First-principles data

According to ωB97M-V//ωB97X-D3(BJ), gaseous AgO (name: silver monoxide) has an O 2p character of the orbital vacated on vertical ionization of 93 %, an Ag 4d character of the orbital vacated on vertical ionization of 5 % and an rms radius of the hole orbital for vertical ionization of 1.1 Å.